{"compound": "W", "space_group": "Im-3m, cubic", "system": "Mg_W-V_W pair, at the lowest point of the migration energy curve", "method": "RPBE", "remark": "the same calculation in PBEsol missed its lab check", "V_rel [Å3]": -4.2}
{"compound": "4H-SiC", "system": "B_Si-B_Si pair, minimum-energy configuration at every charge state", "method": "HSE06 hybrid DFT", "remark": "the pair may not be bound; not checked against measurements", "trace of the relaxation volume tensor for q = -2, EF at the VBM [Å3]": -12.1, "relaxation volume of the defect with charge -2, electron chemical potential at the CBM [Å3]": -12.8, "change in formation energy per unit tensile biaxial strain in the (001) plane for charge state -2 with the Fermi level at the valence band maximum [meV/%]": 385, "rate of change of the formation energy with uniaxial-stress tensile strain along [100], q = -2, Fermi energy at the valence band edge, lowest value over orientations [meV/%]": 149, "formation energy change per unit tensile strain under [100] uniaxial stress, highest value over orientations, q = -2, EF at the valence band maximum [meV/%]": 154}